Computed values

r2SCAN meta-GGA predicts that Si: the Si(001) surface with 1 B, 1 P, 1 Si and 1 H added, structure a87fff has an energy from the start of -0.35 eV.